1. MeSH adsorbed on α-cristobalite SiO2(101) with 2.4 OSiMe3 and 2.4 OH per nm², coverage 0.61 per nm², intact: RPBE-D3//r²SCAN+rVV10 (remark: not checked against measurements; distant slab atoms move, so it may depend on the cell's size; one of several forms of this termination) E_ads (negative for stable adsorption) -0.45 eV